Calculated properties

transition-state theory on ωB97M-V//r2SCAN+rVV10 run on amorphous Si3N4 with 4.3 NH2 and 4.3 NH per 100 Å² of surface, reaction N-[C2H6ClSi]* + HfCl4 → N-HfCl3* + [C2H6ClSi]Cl at a full inhibitor layer of dichlorodimethylsilane (bound by SiMe2Cl2 + H* → SiC2H6Cl* + HCl; 2.6 per nm²), less one molecule per cell,, 10 Pa gas pressure, 1.16 nm² cell (remark: not checked against measurements; an unconfirmed saddle; its edge-sharing tetrahedra may be unusually reactive; one patch of a glass that a learned potential made; the slab has a lower form; with estimated vibrations) finished: log10 of the net rate per site in s⁻¹, ignoring competing reactions (150 °C) = -27.5, log10 of the net rate per site in s⁻¹, ignoring competing reactions (250 °C) = -19.8, log10 of the net rate per site in s⁻¹, ignoring competing reactions (350 °C) = -14.7
transition-state theory on r2SCAN+rVV10 run on a-SiO2 with an OH site density of 4.1 sites/nm², reaction Ru(tmm)(CO)3 → Ru(tmm)(CO)2* + CO (Ru(tmm)(CO)3 = tricarbonyl(trimethylenemethane)ruthenium) at a full inhibitor layer of HCOOH (bound by HCOOH + OH* → CHO2* + H2O; 4.1 per nm²), 10 Pa gas pressure, 1.45 nm² cell (remark: not checked against measurements; an unconfirmed saddle; one patch of a glass that a learned potential made; the separated products may be too high; the slab has a lower form; with estimated vibrations) finished: log10 of the net rate per site in s⁻¹, ignoring competing reactions (150 °C) = -17.3, log10 of the net rate per site in s⁻¹, ignoring competing reactions (250 °C) = -14.3, log10 of the net rate per site in s⁻¹, ignoring competing reactions (350 °C) = -12.3
transition-state theory on r2SCAN+rVV10 run on bare W(110), reaction MoCp2H2 → C10H11Mo* + H* (by C-H scission; MoCp2H2 = bis(cyclopentadienyl)dihydridomolybdenum) at a full inhibitor layer of acetylacetone (enol) (bound by Hacac → C5H7O2* + ½ H2; 2.7 per nm²), 1.48 nm² cell, gas at 10 Pa (remark: not checked against measurements; assumes that the H is carried off; the inhibitors move aside, over an unknown barrier; with estimated vibrations) finished: log10 of the net rate per site in s⁻¹, ignoring competing reactions (150 °C) = -23.4, log10 of the net rate per site in s⁻¹, ignoring competing reactions (250 °C) = -19.2, log10 of the net rate per site in s⁻¹, ignoring competing reactions (350 °C) = -16.3
transition-state theory on r2SCAN+rVV10 run on clean (0001) facet of Ru, reaction Ru(dmpd)2 → C14H21Ru* + H* (by C-H scission; Ru(dmpd)2 = bis(2,4-dimethylpentadienyl)ruthenium) at a full inhibitor layer of aniline (bound by aniline → C6H6N* + ½ H2; 1.9 per nm²), 10 Pa gas pressure, 1.57 nm² cell (remark: not checked against measurements; assumes that the H is carried off; with estimated vibrations) finished: log10 of the net rate per site in s⁻¹, ignoring competing reactions (150 °C) = 0.8, log10 of the net rate per site in s⁻¹, ignoring competing reactions (250 °C) = 0.1, log10 of the net rate per site in s⁻¹, ignoring competing reactions (350 °C) = -0.3
transition-state theory on HSE06-D3(BJ)//r2SCAN+rVV10 run on amorphous Al2O3 with 7.2 OH per nm², reaction Mo(CO)6 → Mo(CO)5* + CO at a full inhibitor layer of methanesulfonic acid (bound by MeSO3H + OH* → CH3SO3* + H2O; 3.6 per nm²), 1.11 nm² cell, gas at 10 Pa (remark: not checked against measurements; an unconfirmed saddle; one patch of a glass that a learned potential made; the slab has a lower form; with estimated vibrations) finished: log10 of the net rate per site in s⁻¹, ignoring competing reactions (150 °C) = -28.5, log10 of the net rate per site in s⁻¹, ignoring competing reactions (250 °C) = -22.9, log10 of the net rate per site in s⁻¹, ignoring competing reactions (350 °C) = -19.0